With HSE06@PBE, we obtain for 4H-zinc(II) sulfide a calculated minimum direct band gap of 3.213 eV. When it is measured, the band gap is 3.85 eV (4H).
With PBEsol, we obtain for the (110) surface of zinc-blende GaSb (F-43m) (4.4 Å film) a calculated minimum direct band gap of 1.368 eV. Experiment gives bulk GaSb (sphalerite, F-43m) a band gap of 0.72 eV.
Calculations on the ordered HgS₀.₅Se₀.₅(112̄0) surface (P3m1) (4.2 Å film) with PBEsol yield a calculated minimum direct band gap of 1.308 eV.
Calculations on LiBiCl2Br2 (Cmmm) with PBE0@PBE yield a calculated minimum direct band gap of 4.487 eV.